Relaxed structures from a DFT study of these cases:
- interstitial N in AuAl (P21/m)
- interstitial N next to a vacancy of Al in AuAl (P21/m)
- the rearranged defect that replaces one Au with N in AuAl (P21/m)
- the rearranged defect that began as N on Au's site in AuAl (P21/m)
- N at a vacancy of Au near Au on Al's site in AuAl (P21/m)

They can include metastable forms and reference structures, such as a clean host or a free molecule. Learned potentials proposed many of the starting structures, and made any amorphous part.

A periodic cell (Al119Au120N), relaxed in r2SCAN:
240
Lattice="-5.8495 10.2845 -12.6805 5.8495 10.2845 12.6805 12.8921 10.2845 -6.3193" pbc="T T T"
Al 7.532 21.321 -17.808
Au 1.788 16.289 -15.805
Au 5.715 17.963 -15.783
Au 7.967 19.712 -15.304
Al 3.351 17.982 -14.67
Al 6.373 16.254 -13.78
Al 6.199 19.712 -13.597
Au 2.423 16.243 -12.755
Au 8.765 16.257 -12.732
Au 8.765 23.167 -12.732
Au 8.749 19.712 -12.578
Au -1.487 14.517 -12.532
Au 4.856 14.561 -12.526
Au 4.801 17.904 -12.489
Al 0.929 14.508 -11.522
Al 7.263 14.51 -11.492
Al 7.223 17.933 -11.47
Al 7.223 21.491 -11.47
N -4.418 9.427 -11.245
Al -2.447 12.782 -10.63
Al 3.895 12.801 -10.643
Al 3.91 16.227 -10.578
Al 10.245 16.245 -10.576
Al 3.921 19.712 -10.611
Al 10.245 23.179 -10.576
Al 10.265 26.613 -10.644
Al 10.271 19.712 -10.537
Au -0.924 10.998 -9.594
Au 5.509 11.099 -9.548
Au 1.51 12.762 -9.493
Au 7.914 12.755 -9.467
Au -0.839 14.509 -9.532
Au 5.501 14.489 -9.501
Au 1.53 16.242 -9.489
Au 7.865 16.24 -9.467
Au 5.481 17.981 -9.468
Au 7.856 19.712 -9.46
Au 5.481 21.442 -9.468
Au 7.865 23.184 -9.467
Al 3.157 11.095 -8.38
Al 3.102 14.498 -8.391
Al 9.461 14.508 -8.372
Al 3.082 17.989 -8.376
Al 9.432 17.977 -8.353
Al 9.432 21.446 -8.353
Al 9.461 24.916 -8.372
Al -3.173 7.714 -8.283
Al -3.173 11.141 -8.283
Al 6.168 9.427 -7.479
Al -0.243 12.789 -7.503
Al 6.13 12.764 -7.478
Al -0.218 16.238 -7.492
Al 6.14 16.205 -7.474
Al 6.14 19.712 -7.457
Al 6.14 23.219 -7.474
Al -0.246 9.427 -7.447
Au 2.193 12.807 -6.483
Au 8.56 12.783 -6.481
Au 2.204 16.242 -6.472
Au 2.178 9.427 -6.441
Au 8.556 9.427 -6.42
Au 8.555 16.228 -6.445
Au 2.232 19.712 -6.44
Au 8.548 19.712 -6.42
Au 8.555 23.196 -6.445
Au 4.612 14.499 -6.255
Au 4.628 17.954 -6.289
Au 4.628 21.47 -6.289
Au 4.608 7.759 -6.195
Au 11.022 10.995 -6.15
Au 4.608 11.096 -6.195
Au -1.722 14.546 -6.233
Au 10.964 14.479 -6.242
Au 10.931 17.978 -6.225
Au 10.931 21.446 -6.225
Au 10.964 24.945 -6.242
Au 11.022 28.429 -6.15
Au -1.73 7.702 -6.145
Au -1.73 11.153 -6.145
Al 0.678 17.964 -5.251
Al 0.691 7.713 -5.164
Al 7.026 7.732 -5.172
Al 0.691 11.142 -5.164
Al 7.026 11.123 -5.172
Al 0.676 14.518 -5.227
Al 7.04 14.486 -5.226
Al 13.373 14.49 -5.216
Al 7.046 17.964 -5.231
Al 13.347 17.964 -5.202
Al 7.046 21.46 -5.231
Al 13.347 21.459 -5.202
Al 7.04 24.938 -5.226
Al 13.373 24.934 -5.216
Al 13.382 28.387 -5.127
Al 3.719 16.219 -4.365
Al 3.82 19.712 -4.372
Al 3.646 6.022 -4.306
Al 3.661 9.427 -4.259
Al 3.646 12.833 -4.306
Al 9.998 12.806 -4.321
Al 10.059 16.238 -4.316
Al 10.043 19.712 -4.29
Al 10.059 23.185 -4.316
Al 9.998 26.618 -4.321
Al 10.025 9.427 -4.21
Au 1.372 19.712 -3.395
Au -1.071 4.245 -3.169
Au -1.065 7.687 -3.152
Au 5.253 7.703 -3.16
Au -1.065 11.168 -3.152
Au 5.253 11.152 -3.16
Au 5.277 14.522 -3.219
Au 11.612 14.518 -3.208
Au -1.071 14.61 -3.169
Au 1.316 16.217 -3.22
Au 7.678 16.227 -3.204
Au 13.964 16.241 -3.16
Au 5.323 17.946 -3.239
Au -0.996 17.989 -3.21
Au 11.607 17.979 -3.186
Au 7.651 19.712 -3.177
Au 13.96 19.712 -3.177
Au 11.607 21.445 -3.186
Au 5.323 21.478 -3.239
Au 7.678 23.197 -3.204
Au 13.964 23.183 -3.16
Au 11.612 24.905 -3.208
Au 1.303 5.969 -3.134
Au 1.295 9.427 -3.124
Au 7.632 9.427 -3.114
Au 11.565 11.176 -3.103
Au 13.96 12.78 -3.126
Au 1.303 12.886 -3.134
Au 7.638 12.851 -3.124
Au 13.96 26.644 -3.126
Al 2.959 17.86 -2.218
Al 2.959 21.563 -2.218
Al 9.225 17.972 -2.08
Al 9.225 21.452 -2.08
Al 2.93 4.273 -2.034
Al 2.875 7.697 -2.026
Al 2.875 11.158 -2.026
Al 9.2 11.157 -1.99
Al 9.27 14.543 -2.044
Al 2.93 14.582 -2.034
Al 9.27 24.881 -2.044
Al 5.94 16.216 -1.198
Al 5.871 19.712 -1.171
Al 12.237 19.712 -1.151
Al 5.94 23.208 -1.198
Al -0.414 2.384 -1.126
Al -0.447 5.955 -1.125
Al 5.866 5.963 -1.107
Al -0.45 9.427 -1.126
Al 5.878 9.427 -1.119
Al -0.447 12.9 -1.125
Al 5.866 12.892 -1.107
Al 12.222 12.885 -1.099
Al 12.213 16.253 -1.147
Al -0.414 16.471 -1.126
Al 12.213 23.171 -1.147
Au 2.322 19.712 -0.768
Au 8.301 19.712 -0.172
Au 1.974 2.474 -0.138
Au 1.976 5.959 -0.11
Au 1.962 9.427 -0.1
Au 8.293 9.427 -0.074
Au 1.976 12.896 -0.11
Au 8.273 12.896 -0.074
Au 8.328 16.273 -0.148
Au 14.634 16.276 -0.122
Au 1.974 16.381 -0.138
Au 14.642 19.712 -0.094
Au 14.634 23.148 -0.122
Au 8.328 23.151 -0.148
Au 4.362 7.711 0.116
Au 4.362 11.144 0.116
Au 4.363 14.622 0.148
Au 4.444 17.91 0.052
Au 10.71 18.005 0.083
Au 10.71 21.419 0.083
Au 4.444 21.513 0.052
Au 10.651 11.236 0.191
Au 10.705 14.579 0.155
Al 6.769 7.691 1.15
Al 6.769 11.164 1.15
Al 6.805 18.001 1.103
Al 13.118 17.998 1.119
Al 6.805 21.423 1.103
Al 13.118 21.426 1.119
Al 6.778 14.631 1.159
Al 13.112 14.63 1.188
Al 3.296 19.712 1.754
Al 3.45 5.969 2.039
Al 3.455 9.427 2.042
Al 3.45 12.886 2.039
Al 9.745 16.339 2.038
Al 9.74 19.712 2.002
Al 16.197 19.712 2.04
Al 16.115 23.095 2.037
Al 9.76 12.912 2.103
Al 3.403 16.357 2.051
Au 5.01 14.63 3.149
Au 11.359 18.04 3.133
Au 4.926 18.141 3.086
Au 5.018 7.692 3.162
Au 7.377 9.427 3.173
Au 5.018 11.163 3.162
Au 7.38 12.897 3.192
Au 11.351 14.651 3.18
Au 7.36 16.377 3.188
Au 13.764 16.384 3.214
Au 7.383 19.712 3.175
Au 13.789 19.712 3.167
Al 2.644 4.243 4.285
Al 2.622 7.704 4.261
Al 2.622 11.151 4.261
Al 8.932 11.15 4.304
Al 2.644 14.612 4.285
Al 8.952 14.641 4.29
Al 9.007 18.045 4.3
Al 15.447 18.076 4.34
Al 15.447 21.348 4.34
Al 5.662 9.427 5.182
Al 5.632 12.902 5.189
Al 5.606 16.35 5.177
Al 11.979 16.376 5.202
Au 8.054 12.898 6.208
Au 8.042 16.332 6.198
Au 14.409 16.357 6.199
Au 4.133 7.711 6.387
Au 4.133 11.144 6.387
Au 4.127 14.593 6.447
Au 10.462 14.64 6.426
Al 6.527 11.175 7.43
Al 6.526 14.621 7.453
Al 9.569 12.92 8.315
Au 4.854 11.151 9.47
Au 7.166 12.922 9.461
Au 11.127 14.617 9.462

A periodic cell (Al119Au120N), relaxed in r2SCAN:
240
Lattice="-5.8495 10.2845 -12.6805 5.8495 10.2845 12.6805 12.8921 10.2845 -6.3193" pbc="T T T"
Au 1.775 16.259 -15.761
Au 5.785 17.843 -15.77
Au 8.089 19.712 -15.79
Al 3.387 17.952 -14.666
Al 6.366 19.712 -13.787
Al 6.383 16.228 -13.736
Au 2.438 16.277 -12.754
Au 8.791 16.254 -12.76
Au 8.779 19.712 -12.781
Au 8.791 23.17 -12.76
Au -1.498 14.557 -12.564
Au 4.838 14.551 -12.512
Au 4.862 17.994 -12.529
Al 7.27 14.545 -11.488
Al 0.917 14.555 -11.529
Al 7.286 17.993 -11.514
Al 7.286 21.43 -11.514
Al -2.438 9.427 -10.629
Al -2.404 12.867 -10.637
Al 3.834 12.883 -10.633
Al 3.911 16.282 -10.604
Al 10.261 16.269 -10.61
Al 3.914 19.712 -10.615
Al 10.233 19.712 -10.618
Al 10.261 23.155 -10.61
Au -0.84 11.132 -9.529
Au 5.436 11.22 -9.499
Au 1.509 12.872 -9.463
Au -0.819 14.594 -9.525
Au 5.478 14.554 -9.492
Au 1.539 16.307 -9.463
Au 7.871 16.265 -9.472
Au 5.508 18.004 -9.519
Au 7.877 19.712 -9.458
Au 5.508 21.42 -9.519
Au 7.871 23.159 -9.472
Au 7.859 12.813 -9.446
Al -3.204 7.7 -8.376
Al 3.094 11.135 -8.389
Al -3.204 11.155 -8.376
Al 9.467 14.548 -8.395
Al 3.145 18.003 -8.361
Al 9.463 17.982 -8.374
Al 9.463 21.442 -8.374
Al 9.467 24.875 -8.395
Al 3.104 14.59 -8.343
Al -0.195 9.427 -7.483
Al -0.232 12.864 -7.464
Al 6.111 16.283 -7.472
Al 6.098 19.712 -7.456
Al 6.111 23.141 -7.472
Al 6.104 12.858 -7.437
Al -0.232 16.336 -7.445
Au 2.223 9.427 -6.454
Au 2.22 12.836 -6.461
Au 8.542 12.842 -6.495
Au 8.527 16.261 -6.451
Au 2.177 19.712 -6.453
Au 8.525 19.712 -6.471
Au 8.527 23.163 -6.451
Au 2.176 16.335 -6.412
Au 4.73 7.879 -6.325
Au 4.73 10.976 -6.325
Au -1.722 7.721 -6.226
Au -1.722 11.134 -6.226
Au 10.93 11.184 -6.162
Au -1.704 14.594 -6.205
Au 4.587 14.589 -6.201
Au 10.938 14.573 -6.225
Au 4.601 17.987 -6.198
Au 10.926 17.984 -6.22
Au 4.601 21.437 -6.198
Au 10.926 21.44 -6.22
Au 10.938 24.851 -6.225
Au 10.93 28.24 -6.162
Au 8.63 9.427 -5.804
Al 0.692 7.717 -5.216
Al 0.692 11.138 -5.216
Al 13.346 11.158 -5.154
Al 7.015 14.548 -5.191
Al 0.698 14.58 -5.201
Al 13.348 14.57 -5.212
Al 7.024 17.992 -5.2
Al 13.332 17.999 -5.195
Al 7.024 21.432 -5.2
Al 13.332 21.424 -5.195
Al 7.015 24.875 -5.191
Al 13.348 24.854 -5.212
Al 13.346 28.266 -5.154
Al 7.002 7.595 -5.109
Al 7.002 11.26 -5.109
Al 0.62 18.05 -5.133
Al 3.69 6.04 -4.341
Al 3.728 9.427 -4.294
Al 3.69 12.815 -4.341
Al 9.94 12.866 -4.3
Al 3.677 16.295 -4.268
Al 10.003 16.267 -4.293
Al 3.624 19.712 -4.293
Al 9.972 19.712 -4.316
Al 10.003 23.157 -4.293
Al 9.94 26.558 -4.3
Al 10.279 9.427 -4.031
Au -1.08 4.221 -3.213
Au 1.301 5.995 -3.175
Au -1.059 7.719 -3.196
Au 1.323 9.427 -3.179
Au -1.059 11.136 -3.196
Au 1.301 12.86 -3.175
Au 11.585 14.537 -3.2
Au -1.08 14.634 -3.213
Au 5.242 14.55 -3.179
Au 1.29 16.304 -3.151
Au 7.619 16.265 -3.157
Au 13.968 16.294 -3.167
Au 5.254 18.027 -3.189
Au 11.568 18.012 -3.199
Au 5.254 21.397 -3.189
Au 11.568 21.412 -3.199
Au 13.968 23.13 -3.167
Au 7.619 23.159 -3.157
Au 11.585 24.887 -3.2
Au 5.26 7.691 -3.143
Au 7.663 9.427 -3.068
Au 5.26 11.164 -3.143
Au 11.635 11.296 -3.09
Au 7.625 12.88 -3.08
Au 13.994 12.897 -3.124
Au -1.197 18.175 -3.146
Au 1.277 19.712 -3.105
Au 7.619 19.712 -3.149
Au 13.935 19.712 -3.136
Au 13.994 26.527 -3.124
Al 9.195 17.995 -2.069
Al 9.195 21.429 -2.069
Al 2.878 4.291 -2.047
Al 2.88 7.712 -2.047
Al 2.88 11.143 -2.047
Al 9.236 11.187 -1.986
Al 2.878 14.564 -2.047
Al 9.244 14.583 -2.015
Al 2.887 18.003 -2.033
Al 2.887 21.421 -2.033
Al 9.244 24.84 -2.015
Al -0.465 2.543 -1.175
Al -0.447 5.99 -1.168
Al -0.447 12.865 -1.168
Al 12.196 16.23 -1.194
Al -0.465 16.312 -1.175
Al 5.853 16.292 -1.154
Al 5.853 23.132 -1.154
Al 12.196 23.194 -1.194
Al 5.869 5.987 -1.085
Al -0.45 9.427 -1.148
Al 5.905 9.427 -1.131
Al 5.869 12.868 -1.085
Al 12.233 12.911 -1.056
Al 5.88 19.712 -1.12
Al 12.145 19.712 -1.126
Au 14.661 16.224 -0.167
Au 14.661 23.2 -0.167
Au 1.962 2.564 -0.12
Au 1.968 6.013 -0.124
Au 1.959 9.427 -0.117
Au 8.315 9.427 -0.088
Au 1.968 12.842 -0.124
Au 8.288 12.863 -0.073
Au 1.962 16.291 -0.12
Au 8.264 16.273 -0.141
Au 1.943 19.712 -0.102
Au 8.302 19.712 -0.102
Au 14.577 19.712 -0.137
Au 8.264 23.151 -0.141
Au 4.369 7.738 0.116
Au 4.369 11.117 0.116
Au 4.351 14.582 0.116
Au 10.658 17.938 0.076
Au 4.36 18.002 0.127
Au 4.36 21.421 0.127
Au 10.658 21.486 0.076
Au 10.712 11.145 0.151
Au 10.688 14.588 0.168
Al 13.042 17.745 1.023
Al 13.042 21.679 1.023
Al 6.778 17.984 1.138
Al 6.778 21.44 1.138
Al 6.779 7.729 1.163
Al 6.779 11.126 1.163
Al 6.767 14.584 1.152
Al 13.119 14.595 1.192
Al 3.447 6.02 2.033
Al 3.447 12.835 2.033
Al 3.445 16.272 2.044
Al 9.684 16.256 2.048
Al 9.809 19.712 2.039
Al 3.417 9.427 2.052
Al 9.761 12.857 2.076
Al 16.055 16.431 2.092
Al 16.055 22.993 2.092
Au 13.4 19.712 2.396
Au 5.012 7.725 3.178
Au 7.395 9.427 3.222
Au 5.012 11.13 3.178
Au 7.389 12.832 3.217
Au 5.03 14.545 3.155
Au 11.327 14.585 3.188
Au 7.359 16.267 3.218
Au 13.709 16.326 3.234
Au 11.286 17.919 3.182
Au 5.009 18.007 3.152
Au 7.386 19.712 3.153
Al 2.698 4.3 4.28
Al 2.649 7.743 4.335
Al 2.649 11.112 4.335
Al 8.995 11.137 4.32
Al 8.954 14.55 4.337
Al 2.698 14.555 4.28
Al 8.943 18.004 4.292
Al 15.223 18.139 4.358
Al 15.223 21.285 4.358
N 14.233 19.712 4.604
Al 12.343 19.712 4.941
Al 5.595 9.427 5.231
Al 5.618 12.803 5.236
Al 5.618 16.275 5.217
Al 11.954 16.281 5.244
Al 18.243 19.712 5.293
Au 8.07 16.304 6.22
Au 14.392 16.298 6.186
Au 8.026 12.804 6.269
Au 4.092 7.759 6.517
Au 4.092 11.096 6.517
Au 4.146 14.546 6.476
Au 10.436 14.551 6.48
Al 6.469 11.09 7.547
Al 6.548 14.559 7.479
Al 9.526 12.844 8.412
Au 4.653 10.964 9.535
Au 7.139 12.835 9.529
Au 11.091 14.589 9.502

A periodic cell (Al119Au120N), relaxed in r2SCAN:
240
Lattice="-5.8495 10.2845 -12.6805 5.8495 10.2845 12.6805 12.8921 10.2845 -6.3193" pbc="T T T"
Au 5.735 18.02 -15.859
Au 1.79 16.318 -15.827
Au 8.122 19.724 -15.818
Al 3.382 18.021 -14.709
Al 6.352 16.301 -13.795
Al 6.369 19.695 -13.799
Au 2.439 16.268 -12.828
Au 8.758 16.289 -12.778
Au 8.771 19.692 -12.763
Au 8.769 23.15 -12.775
Au 4.858 14.557 -12.579
Au -1.491 14.574 -12.526
Au 4.835 18.005 -12.544
Al 7.271 14.478 -11.564
Al 0.925 14.592 -11.506
Al 7.25 17.981 -11.503
Al 7.255 21.423 -11.539
Al 3.831 16.35 -10.655
Al -2.421 12.841 -10.637
Al 3.968 12.858 -10.63
Al 10.218 16.259 -10.614
Al 3.928 19.703 -10.62
Al 10.246 19.705 -10.604
Al 10.232 23.146 -10.622
Al 10.307 26.642 -10.616
Au 5.601 11.138 -9.64
Au -0.815 11.14 -9.54
Au 1.572 12.818 -9.489
Au -0.835 14.556 -9.511
Au 5.373 14.722 -9.538
Au 7.877 16.227 -9.5
Au 1.509 16.312 -9.471
Au 5.5 17.983 -9.494
Au 7.866 19.746 -9.481
Au 5.49 21.431 -9.51
Au 7.867 23.119 -9.483
Au 7.641 13.236 -9.228
Al -3.194 7.72 -8.384
Al -3.176 11.132 -8.368
Al 3.229 11.14 -8.392
Al 3.084 14.59 -8.38
Al 3.116 18.015 -8.355
Al 9.415 17.981 -8.383
Al 9.466 21.433 -8.359
Al 9.443 24.877 -8.406
Al 9.539 14.628 -8.264
Al -0.215 9.425 -7.484
Al 6.061 9.49 -7.507
Al -0.207 12.846 -7.482
Al -0.234 16.299 -7.454
Al 6.123 19.712 -7.469
Al 6.127 23.161 -7.467
Al 6.027 12.797 -7.396
Al 6.137 16.291 -7.445
Au 2.188 9.405 -6.473
Au 8.527 9.473 -6.505
Au 2.198 12.862 -6.459
Au 8.508 12.83 -6.435
Au 2.197 16.275 -6.439
Au 8.537 16.323 -6.389
Au 2.213 19.749 -6.432
Au 8.534 19.702 -6.442
Au 8.538 23.174 -6.448
Au 10.924 11.165 -6.325
Au -1.724 7.713 -6.212
Au 4.613 7.738 -6.247
Au -1.72 11.141 -6.213
Au 4.554 11.107 -6.155
Au -1.721 14.563 -6.226
Au 4.598 14.582 -6.223
Au 4.606 18.001 -6.219
Au 10.924 18.004 -6.223
Au 4.614 21.44 -6.239
Au 10.915 21.422 -6.204
Au 10.926 24.891 -6.235
Au 10.934 14.568 -6.113
Au 10.926 28.221 -6.137
Al 0.681 7.72 -5.18
Al 7.024 7.749 -5.227
Al 0.701 11.128 -5.207
Al 7.007 11.104 -5.183
Al 13.323 11.142 -5.218
Al 0.683 14.558 -5.191
Al 7.017 14.569 -5.202
Al 0.693 18.01 -5.221
Al 7.02 18.027 -5.176
Al 13.307 17.959 -5.189
Al 7.024 21.439 -5.21
Al 13.32 21.442 -5.185
Al 7.034 24.883 -5.195
Al 13.308 24.882 -5.188
Al 13.372 28.267 -5.166
Al 13.371 14.563 -5.148
Al 3.674 6.018 -4.307
Al 3.628 9.405 -4.279
Al 9.98 9.448 -4.337
Al 10.02 12.805 -4.305
Al 3.655 12.852 -4.283
Al 3.708 16.275 -4.298
Al 3.745 19.704 -4.3
Al 10.012 19.722 -4.273
Al 10.013 23.145 -4.291
Al 9.997 26.548 -4.26
Al 10.034 16.297 -4.244
Au -1.074 4.267 -3.212
Au -1.084 7.68 -3.172
Au 5.253 7.724 -3.194
Au 5.241 11.123 -3.17
Au 11.593 11.107 -3.19
Au -1.071 11.156 -3.193
Au 7.643 12.832 -3.181
Au 5.271 14.542 -3.174
Au -1.059 14.558 -3.188
Au 1.334 16.274 -3.173
Au 5.312 17.978 -3.182
Au -1.041 18.12 -3.24
Au 1.442 19.571 -3.166
Au 13.945 19.666 -3.182
Au 5.275 21.435 -3.166
Au 11.598 21.436 -3.151
Au 13.96 23.176 -3.178
Au 1.306 5.984 -3.146
Au 1.282 9.426 -3.126
Au 7.626 9.416 -3.137
Au 1.301 12.829 -3.141
Au 13.965 12.823 -3.129
Au 11.6 14.545 -3.149
Au 7.655 16.26 -3.147
Au 13.956 16.31 -3.1
Au 11.586 18.018 -3.129
Au 7.642 19.744 -3.135
Au 7.639 23.125 -3.149
Au 11.584 24.842 -3.139
Au 13.955 26.567 -3.125
Al 2.871 21.424 -2.077
Al 2.95 4.318 -2.03
Al 2.882 7.711 -2.029
Al 2.876 11.127 -2.009
Al 9.229 11.12 -2.044
Al 9.225 14.53 -2.041
Al 2.886 14.556 -2.05
Al 2.983 17.924 -2.02
Al 9.217 18.019 -2.036
Al 9.222 21.44 -1.994
Al 9.206 24.846 -2.045
Al -0.442 2.648 -1.16
Al -0.451 16.316 -1.208
Al -0.459 5.968 -1.126
Al 5.864 5.994 -1.14
Al -0.464 9.434 -1.137
Al 5.868 9.417 -1.123
Al 5.89 12.822 -1.148
Al 12.214 12.84 -1.12
Al -0.467 12.857 -1.128
Al 5.883 16.298 -1.143
Al 12.211 16.273 -1.098
Al -0.437 19.583 -1.092
Al 5.878 19.695 -1.123
Al 12.281 19.797 -1.064
Al 12.233 23.075 -1.076
Al 5.877 23.176 -1.13
Au 8.307 16.296 -0.159
Au 14.644 23.156 -0.25
Au 1.96 2.568 -0.134
Au 1.959 5.994 -0.114
Au 1.945 9.413 -0.077
Au 8.278 9.442 -0.093
Au 8.293 12.817 -0.113
Au 1.951 12.876 -0.106
Au 1.964 16.27 -0.127
Au 14.633 16.283 -0.068
Au 1.968 19.712 -0.127
Au 8.284 19.686 -0.089
Au 14.658 19.764 -0.058
Au 8.278 23.183 -0.085
Au 4.355 7.701 0.127
Au 4.35 11.136 0.131
Au 10.698 11.128 0.12
Au 10.691 14.549 0.12
Au 4.38 14.561 0.085
Au 10.725 18.035 0.107
Au 4.361 21.432 0.089
Au 10.674 21.426 0.127
Au 4.373 17.991 0.159
Al 6.772 7.692 1.123
Al 6.795 14.571 1.1
Al 13.141 18.055 1.115
Al 6.782 21.434 1.115
Al 6.753 11.143 1.162
Al 13.107 14.582 1.177
Al 6.797 17.977 1.165
Al 13.728 21.499 1.609
Al 16.467 22.95 1.879
Al 3.447 9.415 2.049
Al 3.446 12.854 2.029
Al 9.699 16.214 2.011
Al 3.429 16.284 2.036
Al 3.435 19.726 2.038
Al 9.81 19.717 2.049
Al 3.409 5.994 2.064
Al 9.768 12.859 2.05
N 15.074 22.164 2.746
Au 5.025 14.565 3.11
Au 11.251 17.867 3.123
Au 5.011 7.695 3.151
Au 7.392 9.418 3.162
Au 5.013 11.14 3.185
Au 7.394 12.866 3.173
Au 11.349 14.575 3.176
Au 7.369 16.243 3.187
Au 13.747 16.336 3.183
Au 5.027 18.008 3.153
Au 7.42 19.753 3.185
Au 13.606 19.411 3.283
Al 15.491 21.023 4.109
Al 2.591 11.103 4.23
Al 2.636 4.283 4.302
Al 8.96 11.144 4.292
Al 2.691 14.594 4.269
Al 8.973 14.554 4.329
Al 8.945 17.977 4.269
Al 15.445 18.005 4.288
Al 2.665 7.744 4.351
Al 5.673 9.345 5.176
Al 5.654 12.923 5.186
Al 5.642 16.307 5.193
Al 11.977 16.298 5.208
Au 8.064 16.325 6.217
Au 14.382 16.302 6.218
Au 4.178 11.113 6.254
Au 8.038 12.824 6.261
Au 4.127 7.75 6.497
Au 4.127 14.617 6.456
Au 10.455 14.581 6.464
Al 6.465 11.116 7.481
Al 6.559 14.611 7.451
Al 9.573 12.864 8.382
Au 7.224 12.941 9.495
Au 11.139 14.599 9.48
Au 5.098 11.013 9.676
